| Crystal | Space group | System | Theory | Remark | Result | experimental value |
|---|---|---|---|---|---|---|
| Mn5HgTe6 | P3m1 | - | MACE-MPA-0 (machine-learned potential) | - | single-crystal elastic constant C44 10.95 GPa | - |
| tetragonal Sr2HfMnO6 | P4/mmm, #123 | (001) biaxial strain, ε = -1.2% | PET-OMat-S (machine-learned potential) | not the ground state | volume per atom 12.8 Å^3/atom | - |
| 27R-SiC | R3m | +2% biaxial strain in the (0001) plane | DFT-r2SCAN | - | computed direct band gap 3.566 eV | unstrained SiC (3C, F-43m): smallest direct gap = 5.8 eV (X5v-X1c critical point transition, assigned with band calculation, reflectivity) |
| WTiMoS6 | - | 2D form, uniaxially strained in-plane by +1%, normal to a shortest lattice vector | PW91 | - | conduction band minimum below the vacuum level 5.92 eV | - |